Calculated properties

the gas-phase reaction TeH(NHMe) → TeH + NHMe / a collision-limit estimate on ωB97M-V//PBE0-D3(BJ) (remark: not checked against measurements; spin-orbit coupling is treated only roughly) / maximum possible log10 k∞ at 200 °C, k∞ in s⁻¹: -2.6 / maximum possible log10 k∞ at 300 °C, k∞ in s⁻¹: 0.9 / maximum possible log10 k∞ at 400 °C, k∞ in s⁻¹: 3.3
gas-phase reaction Li(OAc) → Li + OAc / a collision-limit estimate on r2SCAN-D4//PBE0-D3(BJ) (remark: not checked against measurements) / maximum possible log10 k∞ at 200 °C, k∞ in s⁻¹: -34.8 / maximum possible log10 k∞ at 300 °C, k∞ in s⁻¹: -25.8 / maximum possible log10 k∞ at 400 °C, k∞ in s⁻¹: -19.5
gas-phase reaction Ag(MeCp) → Ag + MeCp / a collision-limit estimate on PBE0-D3(BJ) (remark: not checked against measurements) / maximum possible log10 k∞ at 200 °C, k∞ in s⁻¹: 1.7 / maximum possible log10 k∞ at 300 °C, k∞ in s⁻¹: 4.2 / maximum possible log10 k∞ at 400 °C, k∞ in s⁻¹: 6.0
the gas-phase reaction GeMe2 → GeMe + Me / a collision-limit estimate on CCSD(T)//PBE0-D3(BJ) (remark: not checked against measurements; a structure keeps a stray imaginary mode) / maximum possible log10 k∞ at 200 °C, k∞ in s⁻¹: -11.8 / maximum possible log10 k∞ at 300 °C, k∞ in s⁻¹: -6.7 / maximum possible log10 k∞ at 400 °C, k∞ in s⁻¹: -3.1